Simulation summary

1. La4SnTe3 [Cmmm, No. 65]: r2SCAN, from the optical spectrum Drude plasma frequency 3.58 eV
2. NaSc2S3 [P63/mmc]: r2SCAN, from the optical spectrum Drude plasma frequency 3.09 eV
3. tetragonal Mo5Si3 [I4/mcm, No. 140]: r2SCAN, from the optical spectrum Drude plasma frequency 3.42 eV
4. La4SbTe2 [I-42d, No. 122]: r2SCAN+rVV10, from the optical spectrum Drude plasma frequency 1.61 eV